{"formula": "CsAgTcF6", "sg": "P-31c", "xc": "DFT (r2SCAN)", "E above hull [meV per atom]": 24, "cohesive energy [eV per atom]": 4.06, "density [g/cm^3]": 3.91}